Simulation summary

Compound & Symmetry & System & Functional & Remark & Surface energy γ [J/m^2] \\
\hline
SbAlTe3 & P-1, No. 2 & (100) surface plane, 8.1 Å thin film & WC & doubtful: it includes the strain energy of another functional's geometry & 0.1 \\